Computed values

Crystal & Space group & System & Method & Remark & Formation energy E_f [eV] \\
\hline
Ga₅N₃P₂ & #160 & neutral P-on-Ga antisite (site 3 of 5), 30 atoms per supercell, pure elements as reference & DFT-PBEsol & doubtful: the cell's symmetry or starting geometry may have kept it from a lower structure & 1.39 \\